A C atom (bonded to O and 2 C; one of 2 alike) of intact adsorbed acetylacetone (enol) on (2×2)-O_hcp/Ru(0001) at θ_O = 0.25 (adsorbed at an areal density of 0.99/nm²) was studied in r²SCAN on r²SCAN+rVV10 geometries, where its Bader charge of C (ground state) equals 0.77 e, its Bader charge of C (with the core hole, counting its charge) equals -0.40 e, its adsorbate's gain of Bader electrons with the core hole (which overstates the charge transfer) equals 0.98 and its range of the initial-state C 1s shifts over the like atoms (highest less lowest) equals 0.06 eV.
the isolated neutral Na–Si diatomic system (lowest state found, E(AB) − E(A) − E(B)) was studied in scalar-relativistic r²SCAN (remark: not checked against measurements), where its interaction energy (0.8 Å apart) equals 94.65 eV, its interaction energy (0.9 Å apart) equals 58.64 eV, its interaction energy (1 Å apart) equals 38.01 eV, its interaction energy (1.1 Å apart) equals 25.74 eV, its interaction energy (1.2 Å apart) equals 18.10 eV and its interaction energy (1.3 Å apart) equals 13.07 eV.
Within RPBE on rescaled r²SCAN geometries, interstitial F in Mo3Si in Pm-3n (under 1 bar each of HF and H2, if no compound forms) (remark: not checked against measurements) is found to have a log10 of the solubility in F atoms per host atom (100 °C) of -72.4, a log10 of the solubility in F atoms per host atom (400 °C) of -42.0 and a log10 of the solubility in F atoms per host atom (800 °C) of -27.8.
Within r²SCAN ΔSCF, an O atom (neighbours Zn at 2.01 Å (which has 5 O), In at 2.06 Å (4 O), In at 2.10 Å (6 O); 2.47 Å from the defect) at an O vacancy holding one H (charge +1; as H on metal; the missing O was bonded to 3 In and 1 Zn; nearest metals Zn at 1.8 Å, In at 2.1 Å, In at 2.5 Å, In at 2.6 Å and Zn at 3.6 Å) in a-InGaZnO (In:Ga:Zn = 3:1:2) (remark: not checked against measurements; a learned potential made the glass; without the cell's charged background, about 0.2 eV higher per unit of positive charge) is found to have a core-level O 1s binding-energy shift (relative to its element's mean in the defect-free film) of -0.49 eV.